First-principles data

Calculations on an O atom (bonded to 3 In and 1 Ga at 1.89 to 2.30 Å) in a-InGaZnO4 (cooling rate 3 K/ps) (defect-free, quenched sample 5) with r²SCAN with semicore states (remark: such values missed their lab check; a learned potential made the glass) yield a nuclear quadrupole coupling constant C_Q of ¹⁷O of -2.04 MHz.